Pt8AgAu (P2/m) by vdW-DF-cx (remark: doubtful: it includes the strain energy of another functional's geometry) => formation energy referenced to the R-3m phases of Pt4Ag and Pt4Au -5.994 meV/atom